Within r²SCAN, the (100) surface of Ca2Sn3O8 [C2/m] is found to have a valence band maximum below the vacuum level of 4.43 eV.

a Li4ZnTeO6(010) slab [C2/m] was studied in r²SCAN, where its valence band maximum below the vacuum level equals 5.48 eV.